## AlAs (space group F-43m), under a constant hydrostatic pressure of 8 GPa, in tension along [111], other stresses relaxed, stress and strain counted from the hydrostatic state
DFT-r2SCAN results
volume change (at 15% tensile strain): 8.5 %
volume change (at 17.5% tensile strain): 10.4 %
volume change (at 20% tensile strain): 12.3 %
volume change (at 22.5% tensile strain): 14.5 %
volume change (at 25% tensile strain): 16.9 %

## TiAl3 (space group I4/mmm), Cr migration by the vacancy mechanism, starting from Cr on Al's site and a vacancy of Al, whose lowest pair has Cr moved to Ti's site
DFT-r2SCAN results
remark: this method missed its lab check; an upper bound
activation energy of diffusion at a fixed vacancy concentration: 0.84 eV

## amorphous In-Zn-O with In:Zn = 5:1, O atom (bonded to 2 In and 2 Zn; 3.82 Å from the defect) at two interstitial H from a split H2 (charge 0; as one H on metal and a hydroxyl; the metals nearest to either H are In at 1.8 Å, Zn at 2.3 Å, In at 2.6 Å, In at 2.8 Å and In at 3.2 Å)
HSE06 on r2SCAN geometries results
remark: such values missed their lab check; a learned potential made the glass
quadrupole coupling C_Q of ¹⁷O: -1.56 MHz

## the reaction MoOCl3* + Zn* → MoOCl2* + ZnCl* on Mo(110) precovered with 14.3 Zn per nm², 1.12 nm² cell
rev-vdW-DF2 results
remark: this method missed its lab check on clean surfaces' barriers; the clean surface's value is doubtful; the top lies below the separated reactants or products
energy of the transition state less that on the clean surface, both relative to the gas: 3.60 eV